DFT results

Crystal & Case & Method & Remark & ¹⁷O C_Q [MHz] \\
\hline
amorphous InGaZnO$_{4}$ with a low mass density of 5.53 g cm⁻³ & O atom (bonded to 1 In and 2 Ga; 2.76 Å from the defect) (the lower in coupling of 2 such) at an O vacancy holding two H (charge +2; as one H on metal and a hydroxyl; the missing O was bonded to 2 In, 1 Ga and 1 Zn; nearest metals Ga at 1.7 Å, Zn at 2.0 Å, In at 2.6 Å, In at 2.9 Å and Ga at 3.1 Å) & HSE06 on r²SCAN geometries & such values missed their lab check; a learned potential made the glass & 5.89 \\